Mg2RhIrO8 (Cmmm), at 300 K; r²SCAN; median speed (heat carriers along the best direction) 3.4 km/s; median lifetime (heat carriers along the best direction) 12 ps
tetragonal Ca1 Co1 N1 (#131), at 300 K; r²SCAN; median speed (heat carriers along the best direction) 3.3 km/s; median lifetime (heat carriers along the best direction) 6.7 ps
tetragonal Ag1 Cl1 O4 Pb4 (#85), at 300 K; r²SCAN+rVV10; median speed (heat carriers along the worst direction) 0.94 km/s; median lifetime (heat carriers along the worst direction) 30 ps
monoclinic Al1 Ba2 Ge1 P1 (#11), at 600 K; r²SCAN+rVV10; median speed (heat carriers along the worst direction) 1.3 km/s; median lifetime (heat carriers along the worst direction) 9.6 ps
triclinic SnS (stannous sulfide) (#2), at 300 K; r²SCAN+rVV10; median speed (heat carriers along the worst direction) 1.2 km/s; median lifetime (heat carriers along the worst direction) 12 ps
orthorhombic Al1 Mo1 O7 V1 (#62), at 600 K; r²SCAN; median speed (heat carriers along the worst direction) 1.5 km/s; median lifetime (heat carriers along the worst direction) 0.91 ps
triclinic Pd1 S6 Ti2 (#2), at 600 K; r²SCAN+rVV10; median speed (heat carriers along the best direction) 2.9 km/s; median lifetime (heat carriers along the best direction) 3.2 ps
monoclinic Bi1 La3 O3 (#12), at 300 K; r²SCAN; median speed (heat carriers along the best direction) 1.6 km/s; median lifetime (heat carriers along the best direction) 11 ps